Calculations on an O atom (neighbours Zn at 1.92 Å (which has 4 O), Zn at 1.94 Å (4 O), Zn at 2.12 Å (4 O), In at 2.12 Å (5 O)) in a-InGaZnO4 (cooling rate 3 K/ps) (pristine, quenched model 4, 1 eV broadening, energies calibrated against the measured ZnO peak) with r2SCAN with half a core hole (remark: not checked against measurements; a learned potential made the glass) yield an absorption cross-section at the only O K-edge peak of 1.28 Mb.
With PBE0-D3(BJ)/SMD//B3LYP-D4 with no outer waters, we obtain for the aqueous conversion of [SnF(H2O)5]³⁺ (octahedral, singlet) to [SnF(H2O)6]³⁺ (capped trigonal prismatic, singlet) (atom balance closed with H2O(liq)) (remark: not checked against measurements) a ΔG°(25 °C) of 13.1 kJ mol⁻¹.
Calculations on MgGa [I41/a, no. 88] (r2SCAN-relaxed structure) with r2SCAN + Boltzmann transport with a constant mean free path (remark: this method missed its lab check) yield a Hall carrier concentration nH at 295 K (from the magnitude of the mean RH) of 3.12 ×10²² cm⁻³ and a μH(295 K) per nm of mean free path of 1.21 cm² V⁻¹ s⁻¹.
Calculations on vacancy-assisted Ti migration in RuAl (ruthenium monoaluminide) [Pm-3m, no. 221] (Al sublattice, paired with V_Al, rich limits at the elemental references or the onset of spontaneous vacancy formation, other compounds not considered) with PBEsol on r2SCAN geometries (remark: the same calculation in r2SCAN missed its lab check; the vacancy wasn't relaxed in its final electronic state; diffusion in real samples may be far faster) yield an activation energy of diffusion with equilibrium vacancies, Ru-rich of 5.94 eV and an activation energy of diffusion with equilibrium vacancies, Al-rich of 7.19 eV.
Calculations on the reaction Nb-O + H2O → Nb-OH + H-O of one molecule with one Nb-O bond in glassy Nb2O5 (one bond chosen as representative, 2 Å long, coordination 6 O at the attacked Nb and 2 Nb at the leaving O, angle at that O 163°) with r2SCAN+rVV10 (remark: this method missed its lab check on reaction energies; a learned potential made the glass; other bonds change too; the search is unsure in glasses with a metal; the attacked bond doesn't fully break) yield a product-state energy with the free molecule plus empty glass as the zero of energy (negative = more stable) of 0.15 eV.
Calculations on CHCOH* dissociation into COH* and CH* on Ni(111) with harmonic transition-state theory on r2SCAN+rVV10//rev-vdW-DF2 (remark: the same calculation in rev-vdW-DF2 missed its lab check on barriers) yield a log10(kf/s⁻¹) at 200 °C of 2.2, a log10(kf/s⁻¹) at 300 °C of 4.1, a log10(kf/s⁻¹) at 400 °C of 5.4, a log10 of the reverse rate constant in s⁻¹ at 300 °C, per site at unit coverages of 5.0 and a log10 of the reactive sticking coefficient at 300 °C of 0.0.
Calculations on the electron-induced dipolar dissociation of gaseous WOCl4(C2H4) into Cl⁻ and WOCl3(C2H4)⁺ with B2GP-PLYP-D3(BJ)//ωB97X-D3(BJ) (remark: not checked against measurements) yield a thermochemical onset at 0 K of 7.05 eV.
Calculations on initially bare α-Al2O3(0001), after adsorbing 0.7 HCl per nm² (1.37 nm² cell) with r2SCAN+rVV10 (remark: from a provisional projection) yield an arithmetic mean of the Cl-Al ICOHP over added Cl atoms bonded to 1 Al of -7.50 eV and a mean ICOBI per Cl–Al bond, added Cl with 1 Al neighbours of 0.87.
With HSE06 ΔSCF on r2SCAN+rVV10 geometries, we obtain for a C atom (in a molecule with no bond to the surface; bonded to H, 2 C and Ru; one of 5 alike) of intact adsorbed RuCpEt(CO)2 on amorphous SiO2 surface at a coverage of 4.1 OH per nm² (θ = 0.69 nm⁻²) (remark: its lab check passed, but had no case like this; one small patch, and a learned potential made the glass; the surface is metastable, as it has a lower form) a C 1s BE (vs. E_vac of the adsorbate-free surface, one-point calibration to experiment) of 290.23 eV.
With TASK, we obtain for a Si monovacancy near the interface between SiO2 and Si(110) (2.9 Å from interface 1 into the Si, bonded to 4 Si atoms) (remark: one site in one model; a nearby site is lower; a lower state of another sort isn't counted; the same calculation in HSE06 missed its lab check) an effective correlation energy U for defect charge q = 0 of 0.82 eV and an effective correlation energy U for defect charge q = -1 of 0.36 eV.
With PBE0-D3(BJ), we obtain for gaseous IrBr (remark: spin-orbit coupling is treated only roughly) a relative energy of the broken-symmetry singlet (triplet = 0) of 32.0 kJ mol⁻¹.
With DD-RSH-CAM, we obtain for a Zn atom occupying a W lattice site in 2H-tungsten(IV) sulfide [P63/mmc, no. 194] (remark: a lower state may be missing) a lowest value of q among the stable charge states of -2 e.
Calculations on an In atom (bonded to 5 O at 2.02 to 2.27 Å) (the higher in coupling of 2 such) in a-In–Ga–Zn–O with cation ratio In:Ga:Zn = 2:2:1 (quenched structure 4, no defects) with HSE06 on r2SCAN geometries (remark: such values missed their lab check, which had only other elements; a learned potential made the glass) yield a ¹¹⁵In NQCC (C_Q) of 302 MHz.
Calculations on a polar o-phase (Pca21) HfO2 (001) film with 6 layers of metal ions and vacuum on both sides (polar axis ∥ c, per 1×2 cell (52 Å²): 2 adsorbed OH⁻ (+P face), 2 adsorbed H⁺ (−P face), 1 Si_Hf (outermost cation layer, +P face)) with r2SCAN+rVV10 (remark: not checked against measurements; sensitive to the arrangement of H) yield a change in vacuum-level offset upon doping (positive-polarization face minus negative-polarization face) of -0.24 eV.
With r2SCAN-D4//ωB97X-D3(BJ), we obtain for dissociative electron capture by Co(CO) in the gas phase to form Co⁻ and CO (remark: not checked against measurements) a thermochemical onset at 0 K of 0.69 eV.
With r2SCAN+rVV10, we obtain for the reaction MoO2(acac)2 → C10H13MoO6* + H* (by C-H scission; MoO2(acac)2 = bis(acetylacetonato)dioxomolybdenum) at a full inhibitor layer of acetylacetone (enol) (bound by Hacac → C5H7O2* + ½ H2; 3.3 per nm²), less one molecule per cell, on bare Mo(110) surface (1.54 nm² supercell) (remark: the inhibitors move aside, over an unknown barrier) an atoms-in-molecules (AIM) charge of the reacting Mo atom at the transition state of 0.43 e, an atoms-in-molecules (AIM) charge of the reacting C atom at the transition state of -0.08 e and an atoms-in-molecules (AIM) charge of the reacting H atom at the transition state of -0.17 e.